Calculated properties

According to r²SCAN-D4//ωB97X-D3(BJ), gaseous SeMe(OtBu) (name: (tert-butoxo)(methyl)selenium) (remark: not checked against measurements) has a vertical ionization energy of 8.02 eV, an adiabatic ionization energy of 7.50 eV, an adiabatic electron affinity of 0.61 eV and an anion vertical detachment energy of 2.00 eV. According to rev-vdW-DF2//r²SCAN+rVV10, the etch step *InF4 + HCl(g) → *InF4-Cl + H (on 1 F) (HCl splitting its H-Cl bond) on fluorinated (111) surface of bixbyite In2O3 (10.1 F per nm²) (1.78 nm² slab model) (remark: not checked against measurements; the surface has many forms, and lower ones may exist) has an adsorption energy before reaction (negative if bound) of -0.37 eV.